ωB97X-D3(BJ) run on gas-phase ligand exchange Ni(CH2CHCH2)Cp + AlI3 → NiCpI + Al(CH2CHCH2)I2 finished: 298 K reaction entropy at 1 bar = 34.9 J/(mol K), ΔZPE of reaction = -3.2 kJ/mol
ωB97X-D3(BJ) run on gas-phase reaction HfCl4 + HOSiH2OSiH2OH → Hf(OSiH2OSiH2OH)Cl3 + HCl, second reactant: a molecular model of a pair of neighbouring silanols; surface modeled: silica (remark: the new group bends back onto the metal, which a surface may not allow) finished: 298 K reaction entropy at 1 bar = -36.5 J/(mol K), ΔZPE of reaction = -7.9 kJ/mol
ωB97X-D3(BJ) run on protolytic elimination of H2 from AlH(CH3)2 + H2O2 to form Al(CH3)2(OOH) in the gas phase finished: 298 K reaction entropy at 1 bar = -48.8 J/(mol K), ΔZPE of reaction = -12.3 kJ/mol
ωB97X-D3(BJ) run on gas-phase formation of CH3Si(CH3)2SiH3 and SiH3Cl from SiCl(CH3)3 and Si2H6 by silylation finished: 298 K reaction entropy at 1 bar = 6.2 J/(mol K), ΔZPE of reaction = 1.1 kJ/mol
ωB97X-D3(BJ) run on protolytic elimination of HI from NbI5 + CH3OH to form Nb(CH3O)I4 in the gas phase finished: 298 K reaction entropy at 1 bar = -8.8 J/(mol K), ΔZPE of reaction = -10.7 kJ/mol
ωB97X-D3(BJ) run on gas-phase reaction RuO4 + Si(NH2)(OSiH3)3 → RuO3(NHSi(OSiH3)3)(OH), second reactant: a molecular model of an amino group on oxide; surface modeled: silicon oxynitride (remark: a species has a lower, rearranged form) finished: 298 K reaction entropy at 1 bar = -190.7 J/(mol K), ΔZPE of reaction = 7.7 kJ/mol
ωB97X-D3(BJ) run on gas-phase oxidative-addition pathway from MoCl4 + CH3OH to MoH(CH3O)Cl4 finished: 298 K reaction entropy at 1 bar = -167.9 J/(mol K), ΔZPE of reaction = 0.9 kJ/mol
ωB97X-D3(BJ) run on homogeneous gas reaction in which ScCl3 and SiH(CH3)3 swap ligands to yield ScHCl2 and SiCl(CH3)3 finished: 298 K reaction entropy at 1 bar = 10.1 J/(mol K), ΔZPE of reaction = -7.0 kJ/mol
ωB97X-D3(BJ) run on gas-phase reaction CH3CH2SH + cyclo[OSiH2OSiH2OSiH2OSiH2] → CH3CH2SSiH2OSiH2OSiH2OSiH2OH, second reactant: a molecular model of a siloxane ring of four Si; surface modeled: silica finished: 298 K reaction entropy at 1 bar = -162.7 J/(mol K), ΔZPE of reaction = 8.3 kJ/mol
ωB97X-D3(BJ) run on the gas-phase reaction Si(CH3)3(NHSi(CH3)3) + Si(OH)(NH2)3 → Si(CH3)3(OSi(NH2)3) + Si(CH3)3(NH2), second reactant: a molecular model of a silanol on nitride; surface modeled: silicon nitride finished: 298 K reaction entropy at 1 bar = 5.7 J/(mol K), ΔZPE of reaction = 0.4 kJ/mol
ωB97X-D3(BJ) run on homogeneous gas reaction in which SiHCl3 and AlI3 swap ligands to yield SiCl3I and AlHI2 finished: 298 K reaction entropy at 1 bar = 8.3 J/(mol K), ΔZPE of reaction = -5.1 kJ/mol
ωB97X-D3(BJ) run on gas-phase formation of Cu(SiCl3) and SiCl4 from CuCl and Si2Cl6 by silylation finished: 298 K reaction entropy at 1 bar = 9.3 J/(mol K), ΔZPE of reaction = 0.6 kJ/mol